First-principles data

Calculations on *CH₃OH → *CH₂OH + *H on C₆H₆*-precovered Mo(321), 1.2 C₆H₆* nm⁻² (1.67 nm² surface supercell) with RPBE//rev-vdW-DF2 yield a reaction barrier measured from the adsorbed reactant of 0.84 eV and a reverse activation energy relative to the separately adsorbed products of 1.34 eV.

Calculations on Hf₀.₅Zr₀.₅O₂ in the polar orthorhombic Pca2_1 phase (film orientation (101), biaxial strain +1%, one Hf₁₆Zr₁₆O₆₄ SQS, switching path: uniform, via tetragonal) with HSE06 on r2SCAN+rVV10 geometries (remark: not checked against measurements) yield a ferroelectric switching barrier of 54.9 meV per formula unit.

With HSE06 on r2SCAN geometries, we obtain for an O atom (bonded to 2 Ga and 1 Zn; 2.80 Å from the defect) at an O vacancy holding one H (charge +1; as H on metal; the missing O was bonded to 3 Ga; nearest metals Ga at 1.7 Å, Ga at 1.8 Å, Ga at 2.6 Å, Ga at 3.3 Å and Ga at 3.4 Å) in amorphous gallium-zinc oxide (5:1 Ga:Zn) (remark: such values missed their lab check; a learned potential made the glass; includes a lasting rearrangement of the glass) a ¹⁷O quadrupolar coupling constant C_Q of 5.92 MHz.

With HSE06, we obtain for a Si atom (bonded to 2 Si at 2.32 to 2.34 Å and 1 Ge at 2.36 Å; 0.0 Å from the defect's centre; 0.7 Å into the Si0.75Ge0.25 from the interface) at a Si dangling bond (backed by two Si and one Ge) (charge 0; spin moment 1 μB; 0.7 Å into the Si0.75Ge0.25 from the interface) in a stack of nitrided SiO₂ on Si₀.₇₅Ge₀.₂₅(110) biaxially strained to Si (remark: one small model of the interface) an IAO-derived net atomic charge q(Si) in the ground state of -0.07 e.